compound	space group	case	functional	result
B2NP	I-42d	-3.6% biaxial strain in the (001) plane	SOGGA11	calculated band gap 1.79 eV
VPd7	I4/mmm	-	HISS	bulk modulus K 185 GPa